TaC on InAlAs2(110) by r2SCAN with HSE06 band edges (remark: this method failed a lab check: a barrier's change between two contacts on one III–V crystal; this method failed a lab check: a barrier's change between two nitrides or other such compounds on Si or Ge) → electron Schottky barrier 0.284 eV, hole Schottky barrier 1.08 eV
YCu<sub>5</sub> (0001) (P6/mmm) deposited on CaF<sub>2</sub> (111) (Fm-3m) by r2SCAN+rVV10 with HSE06 band edges (remark: this method failed a lab check: a barrier's change between two metals on one substrate) → electron Schottky barrier 3.45 eV, hole Schottky barrier 6.04 eV
BiScO<sub>3</sub> (010) (Cc) covered by La<sub>2</sub>O<sub>2</sub>S (01-11) (P-3m1) by r2SCAN+rVV10 → work of separation 1.17 J/m², minimum distance across the interface d<sub>min</sub> 2.09 Å
CoSn<sub>2</sub> (100) (I4/mcm) covered by TaSi<sub>2</sub> (0001) (P6<sub>4</sub>22) by r2SCAN+rVV10 → work of separation 1.89 J/m², minimum distance across the interface d<sub>min</sub> 2.66 Å, junction contact potential -0.191 eV
P63/mmc Mg(10-11) on P21/c La2SiO5(10-1) by r2SCAN+rVV10 with HSE06 band edges (remark: this method failed a lab check: a barrier's change between two metals on one substrate) → electron Schottky barrier 1.48 eV, hole Schottky barrier 4.76 eV
RbErS<sub>2</sub> (10-14) (R-3m) covered by InP (110) (F-43m) by r2SCAN+rVV10 → work of separation 0.586 J/m², minimum distance across the interface d<sub>min</sub> 2.63 Å, interface dipole 1.28 eV
Mo<sub>3</sub>Ge in contact with SiGe (110) by DFT-r2SCAN → interfacial energy per unit area (γ<sub>int</sub>) 1.29 J/m²
R-3m Bi2Te3(0001) on P63/mmc MoS2(0001) by r2SCAN+rVV10 with HSE06 band edges → VBO (Bi<sub>2</sub>Te<sub>3</sub> − MoS<sub>2</sub>) 0.351 eV, CBO (Bi<sub>2</sub>Te<sub>3</sub> − MoS<sub>2</sub>) -0.833 eV